| Formula | Functional | Remark | R(Pd-F_LG) in the reactant, LG = leaving group [Å] | Overall Wiberg-Mayer bond order between the leaving ligand and the rest of the complex | Relaxed stretching force constant of the bond being broken [N/m] | Bader charge of the leaving ligand in the reactant [e] | Electronic dissociation energy to unrelaxed fragments [kJ mol⁻¹] |
|---|---|---|---|---|---|---|---|
| the gas-phase reaction PdF2 → PdF + F | PBE0-D3(BJ) | spin-orbit coupling is treated only roughly; a ground state's spin is unsure | 1.864 | 0.63 | 384 | -0.59 | 301 |